Computed values

CuAu-ordered CuGaSe2 (temperature: 300) was studied in r²SCAN, where its lattice thermal conductivity along c at 300 K by the Boltzmann equation in r2SCAN equals 7.81 W/(m K). Within r²SCAN, a (111) slab of Ir8Pt8BeSi7 (space group F-43m) is found to have a surface energy of 2.06 J/m2. calcite-type InBO3 (temperature: 300) was studied in r²SCAN, where its lattice thermal conductivity in its best direction at 300 K by the Boltzmann equation in r2SCAN equals 16.69 W/(m K), its mean lattice thermal conductivity with one isotope of each element at 300 K by the Boltzmann equation in r2SCAN equals 16.83 W/(m K), its share of the heat-carrying phonons' scattering that is by four-phonon collisions at 300 K by the Boltzmann equation in r2SCAN equals 4.5 %, its free path beyond which half of the heat is carried at 300 K by the Boltzmann equation in r2SCAN equals 53.5 nm, its lattice thermal conductivity along a at 300 K by the Boltzmann equation in r2SCAN equals 16.69 W/(m K) and its lattice thermal conductivity along b at 300 K by the Boltzmann equation in r2SCAN equals 16.69 W/(m K). PbZrSe3 (space group Pnma) (temperature: 300) was studied in Boltzmann equation in PET-MAD, on a structure that the potential relaxed and DFT didn't, where its free path beyond which half of the heat is carried at 300 K by the Boltzmann equation in a learned potential equals 8.4 nm. Within r²SCAN, the (01-18) surface of Zr6N5 (space group R-3m) is found to have a work function of 2.67 eV. Within r²SCAN, Mg6GeO8 (space group Fm-3m) is found to have a density of 3.90 g/cm³, an energy above competing phases of 11 meV/atom and a cohesive energy of 5.23 eV/atom. Within r²SCAN, a (100) slab of LuZrHgTl5 (space group P4/mmm) is found to have a surface energy of 0.60 J/m2. ScTiB4 (space group P6/mmm) (spin-orbit: if heavy) was studied in r²SCAN, where its phonon-limited resistivity at 300 K along the best direction equals 9.34 μΩ cm, its ratio of the highest to the lowest resistivity by direction equals 1.89, its phonon-limited resistivity at 77 K by Ziman's formula in r2SCAN, with any correction for spin-orbit coupling equals 0.27 μΩ cm, its rise of the phonon-limited resistivity with temperature at 300 K in r2SCAN, with any correction for spin-orbit coupling equals 0.554 % per K, its Drude lifetime of the electrons at 300 K in r2SCAN, with any correction for spin-orbit coupling equals 23.5 fs and its plasma energy in r2SCAN, with any correction for spin-orbit coupling equals 4.33 eV. Within r2SCAN0, Lu8Zr5O22 (space group Amm2) is found to have an energy of formation of -3.80 eV/atom. Within r2SCAN+rVV10, GaAl4P5 (space group Cmc2_1) is found to have a calculated band gap of 2.08 eV. Within r²SCAN, CaV4O11 (space group C2/m) is found to have a volume of 14.2 Å³/atom. Si15C16P (space group I-43m) was studied in r²SCAN, where its density equals 3.26 g/cm³, its energy above competing phases equals 34 meV/atom, its cohesive energy equals 6.35 eV/atom and its states at Fermi level equals 0.06 per eV per atom.